First-principles data

compound & space group & theory & remark & K/μ & longitudinal sound velocity [km/s] & speed of sound (transverse waves) [km/s] & average speed of sound [km/s] & Debye temperature (Θ$_D$) [K] & minimal lattice thermal conductivity (k$_{min}$) [W/m·K] \\
\hline
Y$_2$NbIr$_4$Si$_3$ & P$\bar{4}$m2 & r2SCAN meta-GGA & metallic, and in good metals electrons carry most of the heat & 2.97 & 5.07 & 2.44 & 2.75 & 316 & 0.83 \\